DFT results

La$_{2}$CuRhO$_{6}$ (R$\bar{3}$) was studied in DFT-r2SCAN, where its J$_{s}$ equals 0.19 T.
Within DFT-r2SCAN, Ba$_{6}$Co$_{25}$S$_{27}$ (P$\bar{1}$) is found to have a J$_{s}$ of 0.011 T.
Within r2SCAN+rVV10, Rb$_{3}$CeY$_{2}$S$_{6}$ (C2/m) is found to have a J$_{s}$ of 0.035 T.
Within r2SCAN+U+rVV10, Ca$_{2}$MnCl$_{6}$ (Pnnm) is found to have a J$_{s}$ of 0.25 T.
Sr$_{3}$BiO$_{6}$ (P2$_{1}$/c) was studied in DFT-r2SCAN, where its J$_{s}$ equals 0.072 T and its spin polarization ratio at the Fermi level equals -98 %.
Mg$_{2}$RhIrO$_{6}$ (R3) was studied in DFT-r2SCAN, where its J$_{s}$ equals 0.23 T and its spin polarization ratio at the Fermi level equals -100 %.
NiFeIrO$_{6}$ (P$\bar{3}$1c) was studied in r2SCAN+U, where its J$_{s}$ equals 0.62 T and its spin polarization ratio at the Fermi level equals 67 %.
Within DFT-r2SCAN, Ce$_{3}$NbO$_{4}$S$_{3}$ (Pbam) is found to have a J$_{s}$ of 0.18 T.
Within r2SCAN+U+rVV10, (NH$_{4}$)$_{2}$CrF$_{5}$ (Pnma) is found to have a J$_{s}$ of 0.28 T.
RbV(HPO3)2 (Cmc21) was studied in r2SCAN+U, where its J$_{s}$ equals 0.15 T.
Within DFT-r2SCAN, MgMoFe$_{4}$ (F$\bar{4}$3m) is found to have a J$_{s}$ of 1.15 T and a spin polarization ratio at the Fermi level of 31 %.
La$_{3}$Mg$_{4}$Sn$_{4}$ (Immm) was studied in DFT-r2SCAN, where its J$_{s}$ equals 0.027 T and its spin polarization ratio at the Fermi level equals 29 %.
Ce$_{4}$C$_{2}$Br$_{5}$ (Immm) was studied in r2SCAN+rVV10, where its J$_{s}$ equals 0.18 T and its spin polarization ratio at the Fermi level equals 34 %.
YCoCuSi$_{2}$ (I$\bar{4}$m2) was studied in DFT-r2SCAN, where its J$_{s}$ equals 0.22 T and its spin polarization ratio at the Fermi level equals -9 %.
Rb2KWCl8 (P-1) was studied in r2SCAN+U+rVV10, where its J$_{s}$ equals 0.033 T.
Ta$_{2}$TeSe$_{3}$ (P$\bar{6}$m2) was studied in r2SCAN+rVV10, where its J$_{s}$ equals 0.13 T and its spin polarization ratio at the Fermi level equals -28 %.